Calculated properties

α-cristobalite SiO2(101) with 4.9 single silanols per nm², O atom (in C6H15HfO3; bonded to C and Hf; one of 3 alike) of the adsorbed product of the step O-H* + Hf(OEt)4 → O-Hf(OEt)3* + EtOH, coverage 0.61 per nm² / HSE06 ΔSCF on r2SCAN+rVV10 geometries (remark: its lab check passed, but had no case like this; the product may have lower forms) / oxygen 1s ionisation energy referred to the adsorbate-free surface's vacuum level after calibration against a single measured line: 536.59 eV / binding energy offset of the oxygen 1s photoemission peak from the substrate's own peak: -1.36 eV
a-InGaZnO4 at a low density of 4.75 g/cm³, In atom (bonded to 5 O; 3.46 Å from the defect) at an O vacancy holding one H (charge +1; as H on metal; the missing O was bonded to 2 In and 1 Ga; nearest metals Ga at 1.8 Å, In at 2.3 Å, In at 2.7 Å, Zn at 3.2 Å and In at 3.5 Å) / DFT-r2SCAN (remark: not checked against measurements; a learned potential made the glass; without the cell's charged background, about 0.2 eV higher per unit of positive charge; with the core hole its sign may differ) / initial-state In 1s core-level binding energy shift relative to the In average in the defect-free film: 0.19 eV / In 1s binding energy shift without final-state effects, relative to the same atom in the absence of the defect: 0.15 eV